Simulation summary

Formula	Space group	Functional	Calculated energy gap [eV]
rhombohedral Na3TaSSe3	No. 160	HSE	3.71